[rev-vdW-DF2] solid In(C8H18PS2)3 (C8H18PS2 has SMILES CC(C)CP(=S)([S-])CC(C)C), molecular crystal, space group R-3, 2 formula units per primitive cell (remark: this method missed its lab check on differences between like compounds; probably too high, as the crystal has no thermal expansion or disorder): sublimation entropy ΔS_sub at 298 K and 1 bar = 287 J/(mol K)
[rev-vdW-DF2] solid Fe2(C2H4OSe2)(CO)6 (C2H4OSe2 has SMILES [Se-]COC[Se-]), molecular crystal, space group P21, 2 formula units per primitive cell, an ordered model of a disordered crystal (remark: this method missed its lab check on differences between like compounds; probably too high, as the crystal has no thermal expansion or disorder): sublimation entropy ΔS_sub at 298 K and 1 bar = 233 J/(mol K)